compound; space group; system; method; remark; defect formation energy [eV]
NbMo3S2Se6; Cm; neutral Se-on-Mo antisite (site 1 of 3), 24-atom cell, from the pure elements; r2SCAN+rVV10; doubtful: it includes the strain energy of another functional's geometry; 5.41
Hf3Ti2Pt3; #193; neutral boron in an interstitial position, 32-site supercell, all Δμ = 0 relative to the elemental phases; PET-OMat-S (machine-learned potential); -; -0.75
Sr2Ir4ZnSn3; #115; neutral tin vacancy (4-fold site), 30-site supercell, all Δμ = 0 relative to the elemental phases; PBEsol; -; 2.50
Mg2WRh3; #123; neutral magnesium vacancy, 24-site supercell, all Δμ = 0 relative to the elemental phases; HSE06; doubtful: it includes the strain energy of another functional's geometry; 3.12
MnTi3C2As2; #156; neutral native arsenic interstitial, 32-site supercell, all Δμ = 0 relative to the elemental phases; OFR2; doubtful: it includes the strain energy of another functional's geometry; 5.97
HfSnS3Te; #8; neutral sulfur-on-tellurium antisite defect (next to 3 Hf), 24-site supercell, all Δμ = 0 relative to the elemental phases; PET-OMat-S (machine-learned potential); doubtful: it includes the strain energy of another functional's geometry; -1.14
LaAg5; F-43m; neutral B interstitial, 24-atom cell, La-rich; HSE06; doubtful: it includes the strain energy of another functional's geometry; 2.40
Sn4GeTe5; #12; neutral tin vacancy (site 2 of 2), 30-site supercell, all Δμ = 0 relative to the elemental phases; r2SCAN; doubtful; 0.22
BaCu2GeS3Se; #1; neutral sulfur vacancy (site 3 of 3), 32-site supercell, all Δμ = 0 relative to the elemental phases; r2SCAN; -; 1.82
SnGe6Si; #146; neutral germanium-on-tin antisite defect, 32-site supercell, all Δμ = 0 relative to the elemental phases; vdW-DF-cx; doubtful: it includes the strain energy of another functional's geometry; -0.12
In2Ga2Se3Te; #156; neutral gallium-on-indium antisite defect (site 1 of 4), 48-site supercell, all Δμ = 0 relative to the elemental phases; HSE06+D3(BJ); doubtful: it includes the strain energy of another functional's geometry; -0.07
Zr3Nb2N5; #12; neutral hydrogen in an interstitial position, 30-site supercell, all Δμ = 0 relative to the elemental phases; PET-MAD-S 1.6 (machine-learned potential); -; 1.28
Pd3NiSi4; #6; neutral silicon vacancy (site 3 of 4), 32-site supercell, all Δμ = 0 relative to the elemental phases; MS0; doubtful: it includes the strain energy of another functional's geometry; 0.76
Hf3CuZn8; #8; neutral zinc vacancy (site 1 of 4), 36-site supercell, all Δμ = 0 relative to the elemental phases; HSE06; doubtful: it includes the strain energy of another functional's geometry; 0.56
Sc2Pt3CuSi4; #115; neutral platinum vacancy (12-fold site), 40-site supercell, all Δμ = 0 relative to the elemental phases; PBEsol; -; 2.70
NbWMo2Se8; Imm2; neutral Se vacancy (site 1 of 4), 24-atom cell, from the pure elements; HSE06; doubtful: it includes the strain energy of another functional's geometry; 2.47
AlB3P4; #160; neutral boron-on-phosphorus antisite defect (site 3 of 4), 32-site supercell, all Δμ = 0 relative to the elemental phases; LDA; doubtful: it includes the strain energy of another functional's geometry; 1.08
MgZn5O6; C2/m; neutral O vacancy (next to 6 Zn), 36-atom cell, from the pure elements; TM; doubtful: it includes the strain energy of another functional's geometry; 4.22
Mg4Ag3In; P4/mmm; neutral Ag vacancy (site 2 of 3), 64-atom cell, from the pure elements; HSE06; doubtful: it includes the strain energy of another functional's geometry; 0.71
TlCdCrCl6; #149; neutral native chlorine interstitial, 27-site supercell, all Δμ = 0 relative to the elemental phases; MACE-MPA-0 (machine-learned potential); doubtful: the cell, or its vacuum, may be too small for this result; 0.13
PbBi3Fe3TiO12; #1; neutral bismuth vacancy (site 2 of 3), 40-site supercell, all Δμ = 0 relative to the elemental phases; PBEsol; "not the ground state; doubtful: two programs disagree under PBEsol"; 2.72
Mg3Cd3S4Te2; #6; neutral sulfur vacancy (next to 3 Cd and 1 Mg), 24-site supercell, all Δμ = 0 relative to the elemental phases; optB88-vdW; doubtful: it includes the strain energy of another functional's geometry; 3.25
Pb2HgS2I2; C2/m; neutral Pb vacancy, 35-atom cell, from the pure elements; HSE06; doubtful: it includes the strain energy of another functional's geometry; 3.98
LaIr2Ga2; #129; neutral iridium-on-lanthanum antisite defect, 30-site supercell, all Δμ = 0 relative to the elemental phases; optPBE-vdW; doubtful: it includes the strain energy of another functional's geometry; 4.90
MgZr3; #59; neutral native magnesium interstitial, Mg-rich environment, 32 atoms per supercell; PBEsol; -; 3.35
La3CrAlS7; #173; neutral native lanthanum interstitial, 24-site supercell, all Δμ = 0 relative to the elemental phases; WC; doubtful: it includes the strain energy of another functional's geometry; 1.35
SnSi2; #10; neutral silicon vacancy (site 4 of 4), Si-rich environment, 24 atoms per supercell; r2SCAN+rVV10; doubtful: it includes the strain energy of another functional's geometry; 1.48
Pd5CuAl6; #10; neutral palladium-on-aluminum antisite defect (8-fold site), 24-site supercell, all Δμ = 0 relative to the elemental phases; PBEsol; -; 0.32
LaNi6Ge4; #187; neutral nitrogen in an interstitial position, 33-site supercell, all Δμ = 0 relative to the elemental phases; PBEsol; -; 1.33
Zr2TiVS8; #164; neutral titanium-on-zirconium antisite defect, 36-site supercell, all Δμ = 0 relative to the elemental phases; SevenNet-0+D3(BJ) (machine-learned potential); -; 0.46
Zr4InTe8; #166; neutral nitrogen in an interstitial position, 26-site supercell, all Δμ = 0 relative to the elemental phases; PBEsol; -; -0.09
LiGaO2; #122; neutral oxygen vacancy, 32-site supercell, all Δμ = 0 relative to the elemental phases; vdW-DF; doubtful: it includes the strain energy of another functional's geometry; 4.14